| Crystal | Space group | Method | Lattice constant a [Å] | Density [g/cm³] | Mean distance to the nearest neighbour [Å] | Mean distance from Ni to its 12 nearest neighbours [Å] |
|---|---|---|---|---|---|---|
| L12 TiNi3 | Pm-3m | r2SCAN meta-GGA | 3.572 | 8.160 | 2.526 | 2.526 |